ωB97M-V//r²SCAN+rVV10 gives AlMe2Cl adsorbed on bare α-quartz SiO2(0001), closed by siloxane bridges (molecular adsorbate, areal density 0.70 nm⁻²) (remark: not checked against measurements; counts from the monomer, though the vapour can be largely dimers) an electronic adsorption energy ΔE_ads, exothermic negative of -0.65 eV.